Within MACE-MPA-0 (machine-learned potential), PtHgF6 (No. 148) is found to have a Voigt–Reuss–Hill shear modulus of 11.70 GPa, a VRH Young's modulus of 31.15 GPa, an elastic tensor component C11 of 39.99 GPa, an elastic tensor component C12 of 17.02 GPa, an elastic tensor component C13 of 31.59 GPa and an elastic tensor component C33 of 61.71 GPa.
orthorhombic NiLuO3 (+4.5% shear, axes [010] and [100]) was studied in DFT-HSE06, where its calculated Eg equals 0.00 eV.
chalcopyrite AlAgS2 (+2% (100) biaxial strain) was studied in PBEsol+D3, where its elastic strain energy equals 3.366 meV atom⁻¹ and its mean in-plane normal stress in the tension-positive convention equals 1.225 GPa.
Within DFT-HSE06, LuYAsSb (R3m) (on the lattice of LaYAsSb) is found to have a calculated Eg of 0.00 eV.
Within SevenNet-l3i5+D3(BJ) (machine-learned potential), K2Cu2TiSe4 (C222) is found to have a Voigt–Reuss–Hill shear modulus of 15.26 GPa, a VRH Young's modulus of 39.71 GPa, a Voigt-Reuss-Hill Poisson ratio ν_VRH of 0.301, a longitudinal acoustic velocity (polycrystalline average) of 3.443 km s⁻¹, a polycrystalline transverse sound velocity of 1.836 km s⁻¹ and a Debye temperature from elastic constants of 214.1 K.
ZnPdY2O6 (No. 148) was studied in PBEsol+DMFT, where its calculated Eg equals 2.69 eV.
Mn4TiSc (No. 123) was studied in PET-OMat-S (machine-learned potential), where its Voigt–Reuss–Hill shear modulus equals 84.90 GPa, its VRH Young's modulus equals 201.7 GPa, its elastic tensor component C11 equals 234.6 GPa, its elastic tensor component C12 equals 41.66 GPa, its elastic tensor component C13 equals 53.43 GPa and its elastic tensor component C33 equals 203.2 GPa.
AlRb3F6 (No. 87) was studied in DFT-r2SCAN (remark: doubtful), where its direction-averaged hole mass mh (harmonic mean) equals 8.439 mₑ.
SnCdGePAs (No. 1) was studied in r²SCAN+rVV10, where its electronic DOS in a window of about ±0.2 eV centered on the Fermi energy equals 0.049 states/eV per atom.
Within DFT-PBEsol, Pt3CoSr2Si4 (No. 115) (remark: without LO-TO splitting) is found to have a top zone-centre optical mode of 349 cm⁻¹.
Within SevenNet-0 (machine-learned potential), SnMgSi2O7 (No. 5) is found to have a formation energy from the elements of -2.51 eV per atom.
Within HLE17, Fr3HI2 (P-3m1) is found to have a me* of 0.57 mₑ.
AlCuAgPt (No. 47) was studied in rev-vdW-DF2, where its average volume per atom equals 14.5 A^3/atom.
Within DFT-HSE06, InAl3Ga4As6P2 (No. 8) is found to have a calculated Eg of 1.79 eV.
Li2O (No. 136) was studied in RPA@r²SCAN, where its formation energy from the elements equals -1.97 eV per atom. Measurements on Li2O (anti-fluorite, Fm-3m) find a formation enthalpy of -142.6 kcal/mol, or -2.061 eV/atom (298 K).
Within DFT-PBEsol, ordered In0.6Ga0.4As (No. 5) (lattice fixed to that of In3Ga2P5) is found to have a direction-averaged hole mass mh (harmonic mean) of 0.104 mₑ.